First-principles data

crystal	symmetry	system	functional	remark	result
Li10B14O25Cl2	No. 196	conduction electrons	HSE06 + SOC	-	absolute Seebeck coefficient S(T = 600 K) at doping level N = 1e+18 cm⁻³ -617 μV K⁻¹; absolute Seebeck coefficient S(T = 600 K) at doping level N = 1e+19 cm⁻³ -419 μV K⁻¹; absolute Seebeck coefficient S(T = 600 K) at doping level N = 1e+20 cm⁻³ -224 μV K⁻¹; absolute Seebeck coefficient S(T = 600 K) at doping level N = 1e+21 cm⁻³ -38 μV K⁻¹
SrSiTeO6	P312	holes	HSE06 + SOC	The holes are so heavy that they may hop rather than move in bands, which the calculation assumes	absolute Seebeck coefficient S(T = 600 K) at doping level N = 1e+18 cm⁻³ 889 μV K⁻¹; absolute Seebeck coefficient S(T = 600 K) at doping level N = 1e+19 cm⁻³ 691 μV K⁻¹; absolute Seebeck coefficient S(T = 600 K) at doping level N = 1e+20 cm⁻³ 492 μV K⁻¹; absolute Seebeck coefficient S(T = 600 K) at doping level N = 1e+21 cm⁻³ 294 μV K⁻¹
ordered Sr0.2Ca0.8Te	No. 139	conduction electrons	r2SCAN + SOC	-	absolute Seebeck coefficient S(T = 600 K) at doping level N = 1e+18 cm⁻³ -573 μV K⁻¹; absolute Seebeck coefficient S(T = 600 K) at doping level N = 1e+19 cm⁻³ -376 μV K⁻¹; absolute Seebeck coefficient S(T = 600 K) at doping level N = 1e+20 cm⁻³ -187 μV K⁻¹; absolute Seebeck coefficient S(T = 600 K) at doping level N = 1e+21 cm⁻³ -57 μV K⁻¹
ScBr3	No. 148	p-type conduction	r2SCAN + SOC	-	absolute Seebeck coefficient S(T = 600 K) at doping level N = 1e+18 cm⁻³ 688 μV K⁻¹; absolute Seebeck coefficient S(T = 600 K) at doping level N = 1e+19 cm⁻³ 490 μV K⁻¹; absolute Seebeck coefficient S(T = 600 K) at doping level N = 1e+20 cm⁻³ 296 μV K⁻¹; absolute Seebeck coefficient S(T = 600 K) at doping level N = 1e+21 cm⁻³ 123 μV K⁻¹
BaPtSi	P213	electrons	r2SCAN + SOC	The undoped crystal's own electrons and holes change the coefficient by 10 μV/K or more up to 10²¹ per cm³ at 300 K, up to 10²¹ at 600 K and up to 10²¹ at 900 K, and the second set's often at heavier doping and lower temperature too. Those values, of which some even have their sign reversed, hang on the overlap, and on giving electrons and holes the same relaxation time. HSE06 gives these bands no gap	absolute Seebeck coefficient S(T = 600 K) at doping level N = 1e+18 cm⁻³ 10 μV K⁻¹; absolute Seebeck coefficient S(T = 600 K) at doping level N = 1e+19 cm⁻³ 10 μV K⁻¹; absolute Seebeck coefficient S(T = 600 K) at doping level N = 1e+20 cm⁻³ 9 μV K⁻¹; absolute Seebeck coefficient S(T = 600 K) at doping level N = 1e+21 cm⁻³ 7 μV K⁻¹
H5As3O10	No. 2	p-type conduction	HSE06 + SOC	The holes are so heavy that they may hop rather than move in bands, which the calculation assumes	absolute Seebeck coefficient S(T = 600 K) at doping level N = 1e+18 cm⁻³ 817 μV K⁻¹; absolute Seebeck coefficient S(T = 600 K) at doping level N = 1e+19 cm⁻³ 619 μV K⁻¹; absolute Seebeck coefficient S(T = 600 K) at doping level N = 1e+20 cm⁻³ 421 μV K⁻¹; absolute Seebeck coefficient S(T = 600 K) at doping level N = 1e+21 cm⁻³ 224 μV K⁻¹
BaV2O6	No. 12	conduction electrons	HSE06 + SOC	The electrons are so heavy that they may hop rather than move in bands, which the calculation assumes	absolute Seebeck coefficient S(T = 600 K) at doping level N = 1e+18 cm⁻³ -893 μV K⁻¹; absolute Seebeck coefficient S(T = 600 K) at doping level N = 1e+19 cm⁻³ -694 μV K⁻¹; absolute Seebeck coefficient S(T = 600 K) at doping level N = 1e+20 cm⁻³ -496 μV K⁻¹; absolute Seebeck coefficient S(T = 600 K) at doping level N = 1e+21 cm⁻³ -296 μV K⁻¹
BaAg2SiSe4	No. 23	p-type conduction	r2SCAN + SOC	The undoped crystal's own electrons and holes change the coefficient by 10 μV/K or more up to 10¹⁸ per cm³ at 900 K, and the second set's often at heavier doping and lower temperature too. Those values hang on the gap, and on giving electrons and holes the same relaxation time. r2SCAN usually makes a gap too narrow. HSE06 gives these bands a gap of 1.23 eV	absolute Seebeck coefficient S(T = 600 K) at doping level N = 1e+18 cm⁻³ 460 μV K⁻¹; absolute Seebeck coefficient S(T = 600 K) at doping level N = 1e+19 cm⁻³ 266 μV K⁻¹; absolute Seebeck coefficient S(T = 600 K) at doping level N = 1e+20 cm⁻³ 103 μV K⁻¹
Na3MgHP2O8	P-1	electrons	r2SCAN + SOC	-	absolute Seebeck coefficient S(T = 600 K) at doping level N = 1e+18 cm⁻³ -492 μV K⁻¹; absolute Seebeck coefficient S(T = 600 K) at doping level N = 1e+19 cm⁻³ -296 μV K⁻¹; absolute Seebeck coefficient S(T = 600 K) at doping level N = 1e+20 cm⁻³ -122 μV K⁻¹
BaAg2SiSe2S2	C2	electrons	HSE06 + SOC	-	absolute Seebeck coefficient S(T = 600 K) at doping level N = 1e+18 cm⁻³ -418 μV K⁻¹; absolute Seebeck coefficient S(T = 600 K) at doping level N = 1e+19 cm⁻³ -229 μV K⁻¹; absolute Seebeck coefficient S(T = 600 K) at doping level N = 1e+20 cm⁻³ -100 μV K⁻¹
Pb3TiO6	No. 36	conduction electrons	HSE06 + SOC	-	absolute Seebeck coefficient S(T = 600 K) at doping level N = 1e+18 cm⁻³ -541 μV K⁻¹; absolute Seebeck coefficient S(T = 600 K) at doping level N = 1e+19 cm⁻³ -345 μV K⁻¹; absolute Seebeck coefficient S(T = 600 K) at doping level N = 1e+20 cm⁻³ -167 μV K⁻¹; absolute Seebeck coefficient S(T = 600 K) at doping level N = 1e+21 cm⁻³ -48 μV K⁻¹
C6H15NO8	No. 4	p-type conduction	r2SCAN + SOC	The holes are so heavy that they may hop rather than move in bands, which the calculation assumes	absolute Seebeck coefficient S(T = 600 K) at doping level N = 1e+18 cm⁻³ 796 μV K⁻¹; absolute Seebeck coefficient S(T = 600 K) at doping level N = 1e+19 cm⁻³ 597 μV K⁻¹; absolute Seebeck coefficient S(T = 600 K) at doping level N = 1e+20 cm⁻³ 398 μV K⁻¹; absolute Seebeck coefficient S(T = 600 K) at doping level N = 1e+21 cm⁻³ 196 μV K⁻¹
LiP5	No. 33	p-type conduction	r2SCAN + SOC	-	absolute Seebeck coefficient S(T = 600 K) at doping level N = 1e+18 cm⁻³ 651 μV K⁻¹; absolute Seebeck coefficient S(T = 600 K) at doping level N = 1e+19 cm⁻³ 453 μV K⁻¹; absolute Seebeck coefficient S(T = 600 K) at doping level N = 1e+20 cm⁻³ 259 μV K⁻¹; absolute Seebeck coefficient S(T = 600 K) at doping level N = 1e+21 cm⁻³ 96 μV K⁻¹
K2ZnH4	Pnma	holes	r2SCAN + SOC	-	absolute Seebeck coefficient S(T = 600 K) at doping level N = 1e+18 cm⁻³ 723 μV K⁻¹; absolute Seebeck coefficient S(T = 600 K) at doping level N = 1e+19 cm⁻³ 525 μV K⁻¹; absolute Seebeck coefficient S(T = 600 K) at doping level N = 1e+20 cm⁻³ 328 μV K⁻¹; absolute Seebeck coefficient S(T = 600 K) at doping level N = 1e+21 cm⁻³ 140 μV K⁻¹
MgGa2TeO6	C2/c	holes	r2SCAN + SOC	-	absolute Seebeck coefficient S(T = 600 K) at doping level N = 1e+18 cm⁻³ 814 μV K⁻¹; absolute Seebeck coefficient S(T = 600 K) at doping level N = 1e+19 cm⁻³ 615 μV K⁻¹; absolute Seebeck coefficient S(T = 600 K) at doping level N = 1e+20 cm⁻³ 417 μV K⁻¹; absolute Seebeck coefficient S(T = 600 K) at doping level N = 1e+21 cm⁻³ 217 μV K⁻¹
C6H16N2O10Te2V2	No. 2	p-type conduction	HSE06 + SOC	-	absolute Seebeck coefficient S(T = 600 K) at doping level N = 1e+18 cm⁻³ 684 μV K⁻¹; absolute Seebeck coefficient S(T = 600 K) at doping level N = 1e+19 cm⁻³ 486 μV K⁻¹; absolute Seebeck coefficient S(T = 600 K) at doping level N = 1e+20 cm⁻³ 288 μV K⁻¹; absolute Seebeck coefficient S(T = 600 K) at doping level N = 1e+21 cm⁻³ 94 μV K⁻¹